{"formula": "L12 PtNi3", "xc": "BEEF-vdW", "electronic DOS in a window of about ±0.4 eV centered on the Fermi energy [states/eV per atom]": 1.477, "spin polarization near the Fermi level [%]": -55.07, "highest spin magnetic moment among all atomic sites [Bohr magnetons]": 0.680}
{"formula": "orthorhombic Au13Cu3", "sg": "Amm2", "case": "neutral Au vacancy defect (Vac_Au) (site 5 of 7), 32-atom cell", "xc": "GGA-PBEsol", "electronic DOS in a window of about ±0.4 eV centered on the Fermi energy [states/eV per atom]": 0.288}
{"formula": "CuInSn", "sg": "R-3m", "case": "neutral H interstitial, 24-atom cell", "xc": "OFR2", "electronic DOS in a window of about ±0.4 eV centered on the Fermi energy [states/eV per atom]": 0.343}
{"formula": "orthorhombic SrMgInAl2", "sg": "Imm2", "case": "neutral Al on the Mg site (Al_Mg), 25-atom cell", "xc": "HSE", "electronic DOS in a window of about ±0.4 eV centered on the Fermi energy [states/eV per atom]": 0.226}
{"formula": "monoclinic Pd2NiAu3Sn6", "sg": "C2/m", "xc": "LDA", "electronic DOS in a window of about ±0.4 eV centered on the Fermi energy [states/eV per atom]": 0.407}
{"formula": "cubic Ni4AgIn", "sg": "F-43m", "case": "Au at the Ni position (Au_Ni), 1 in 16", "xc": "LDA", "remark": "not the ground state; doubtful", "electronic DOS in a window of about ±0.4 eV centered on the Fermi energy [states/eV per atom]": 1.019}
{"formula": "orthorhombic Co7Ni", "sg": "Immm", "xc": "GGA-PBEsol", "electronic DOS in a window of about ±0.4 eV centered on the Fermi energy [states/eV per atom]": 1.118, "spin polarization near the Fermi level [%]": -62.48, "highest spin magnetic moment among all atomic sites [Bohr magnetons]": 1.666}
{"formula": "hexagonal BaPd6Ge4", "sg": "P-6m2", "xc": "r2SCAN+SOC", "electronic DOS in a window of about ±0.4 eV centered on the Fermi energy [states/eV per atom]": 0.412}
{"formula": "Fe2CoNi5", "sg": "Pbam", "case": "neutral Co-on-Ni antisite (site 3 of 3), 32-atom cell", "xc": "r2SCAN+rVV10", "electronic DOS in a window of about ±0.4 eV centered on the Fermi energy [states/eV per atom]": 0.543, "spin polarization near the Fermi level [%]": -50.11, "total magnetic moment per cell [Bohr magnetons]": 45.73, "highest spin magnetic moment among all atomic sites [Bohr magnetons]": 3.125}
{"formula": "monoclinic Zr2NiSi2", "sg": "C2/m", "xc": "GGA-PBEsol", "electronic DOS in a window of about ±0.4 eV centered on the Fermi energy [states/eV per atom]": 0.546}
{"formula": "orthorhombic SrSi6", "sg": "Cmcm", "case": "Ni at the Si position (Ni_Si) (site 2 of 3), 1 in 36", "xc": "HSE", "electronic DOS in a window of about ±0.4 eV centered on the Fermi energy [states/eV per atom]": 0.238}
{"formula": "tetragonal Ba2Al", "sg": "I4/mmm", "case": "neutral interstitial Ba (Ba_i), 27-atom cell", "xc": "GGA-PBEsol", "electronic DOS in a window of about ±0.4 eV centered on the Fermi energy [states/eV per atom]": 0.940}
{"formula": "tetragonal Mg14YSc", "sg": "P4/mmm", "xc": "HISS", "electronic DOS in a window of about ±0.4 eV centered on the Fermi energy [states/eV per atom]": 0.408}
{"formula": "tetragonal Mg3Si2", "sg": "P4/mbm", "xc": "GGA-PBEsol", "electronic DOS in a window of about ±0.4 eV centered on the Fermi energy [states/eV per atom]": 0.292}
{"formula": "monoclinic Mg7CuSi4", "sg": "Cm", "case": "middle pair", "xc": "mBEEF", "electronic DOS in a window of about ±0.4 eV centered on the Fermi energy [states/eV per atom]": 0.260}
{"formula": "rhombohedral Nb3CN2", "sg": "R32", "xc": "r2SCAN+SOC", "electronic DOS in a window of about ±0.4 eV centered on the Fermi energy [states/eV per atom]": 0.352}
{"formula": "trigonal TiMoSi3C5", "sg": "P3m1", "case": "vanadium at the Mo position, 1 in 4", "xc": "HSE", "electronic DOS in a window of about ±0.4 eV centered on the Fermi energy [states/eV per atom]": 0.178}
{"formula": "NbWCo6", "sg": "P-6m2", "case": "neutral Co vacancy (site 2 of 2), 24-atom cell", "xc": "GGA-PBEsol", "electronic DOS in a window of about ±0.4 eV centered on the Fermi energy [states/eV per atom]": 0.971, "spin polarization near the Fermi level [%]": -2.04, "highest spin magnetic moment among all atomic sites [Bohr magnetons]": 0.104}
{"formula": "orthorhombic SrAu2Zn2", "sg": "Cmme", "case": "Ga at the Zn position (Ga_Zn) (4-fold site), 1 in 12", "xc": "r²SCAN", "electronic DOS in a window of about ±0.4 eV centered on the Fermi energy [states/eV per atom]": 0.405}
{"formula": "triclinic Ru5PtAg4Cu4", "sg": "P-1", "xc": "HSEsol", "electronic DOS in a window of about ±0.4 eV centered on the Fermi energy [states/eV per atom]": 0.617}
{"formula": "tetragonal UPS", "sg": "P4/nmm", "case": "neutral P vacancy defect (Vac_P), 24-atom cell", "xc": "HSE", "electronic DOS in a window of about ±0.4 eV centered on the Fermi energy [states/eV per atom]": 0.288, "spin polarization near the Fermi level [%]": 37.83, "highest spin magnetic moment among all atomic sites [Bohr magnetons]": 2.137}
{"formula": "monoclinic Au6AgIn3", "sg": "P2_1/m", "xc": "r2SCAN+SOC", "electronic DOS in a window of about ±0.4 eV centered on the Fermi energy [states/eV per atom]": 0.289}
{"formula": "tetragonal Pd5CuAs", "sg": "P4/mmm", "case": "neutral Pd on the Cu site (Pd_Cu), 28-atom cell", "xc": "HSE", "electronic DOS in a window of about ±0.4 eV centered on the Fermi energy [states/eV per atom]": 0.371}
{"formula": "hexagonal Pt2B", "sg": "P6_3/mmc", "case": "Hf at the Pt position (Hf_Pt), 25% Hf", "xc": "r2SCAN+rVV10", "electronic DOS in a window of about ±0.4 eV centered on the Fermi energy [states/eV per atom]": 0.569}
{"formula": "tetragonal Pt7Cu5", "sg": "P4mm", "case": "Ni at the Pt position (Ni_Pt) (site 4 of 7), 14.3% Ni", "xc": "LAK", "electronic DOS in a window of about ±0.4 eV centered on the Fermi energy [states/eV per atom]": 0.776, "spin polarization near the Fermi level [%]": -17.42, "total magnetic moment per cell [Bohr magnetons]": 1.682, "highest spin magnetic moment among all atomic sites [Bohr magnetons]": 0.941}
{"formula": "Y3Zr3TaN8", "sg": "R-3m", "case": "Nb substituting for Zr, 1 in 12", "xc": "r²SCAN", "electronic DOS in a window of about ±0.4 eV centered on the Fermi energy [states/eV per atom]": 0.166}
{"formula": "Ge10SiC", "sg": "Cm", "case": "neutral Ge vacancy (site 8 of 10), 36-atom cell", "xc": "r²SCAN", "electronic DOS in a window of about ±0.4 eV centered on the Fermi energy [states/eV per atom]": 0.161}
{"formula": "trigonal Hf3ZrS5Te3", "sg": "P3m1", "case": "Sb at the Te position (Sb_Te) (site 3 of 3), 1 in 12", "xc": "OFR2", "electronic DOS in a window of about ±0.4 eV centered on the Fermi energy [states/eV per atom]": 0.215}
{"formula": "BaRh2In9", "sg": "P6/mmm", "case": "Ag substituting for Rh, 1 in 4", "xc": "r²SCAN", "electronic DOS in a window of about ±0.4 eV centered on the Fermi energy [states/eV per atom]": 0.352}
{"formula": "tetragonal Zr3PdZn2", "sg": "P4/mmm", "case": "neutral Zn vacancy defect (Vac_Zn), 24-atom cell", "xc": "r²SCAN", "electronic DOS in a window of about ±0.4 eV centered on the Fermi energy [states/eV per atom]": 0.798}
{"formula": "rhombohedral As3Se2", "sg": "R-3m", "case": "Pb at the As position (Pb_As) (3-fold site), 1 in 21", "xc": "AM05", "electronic DOS in a window of about ±0.4 eV centered on the Fermi energy [states/eV per atom]": 0.306}
{"formula": "rhombohedral Y8CuTe4Se3", "sg": "R-3m", "case": "Br at the Se position (Br_Se), 1 in 6", "xc": "GGA-PBEsol", "electronic DOS in a window of about ±0.4 eV centered on the Fermi energy [states/eV per atom]": 0.497}